{"compound": "an interstitial N2 molecule in amorphous Ga-Zn oxide (Ga:Zn = 2:1)", "method": "HSE06 (relaxed in HSE06)", "remark": "a learned potential made the glass; not checked against measurements; a lower hop is often missed; one hop doesn't show how mobile it is", "σ of the lowest single-hop migration energy Em of N2 over void-adjacent sites (q = 0) [eV]": 0.52}
{"compound": "interstitial molecular N2 in amorphous In-Ga-Zn-O with In:Ga:Zn of 1:1:4", "method": "DD-PBE0", "remark": "a learned potential made the glass; not checked against measurements; a lower hop is often missed; one hop doesn't show how mobile it is", "σ of the lowest single-hop migration energy Em of N2 over void-adjacent sites (q = 0) [eV]": 0.63}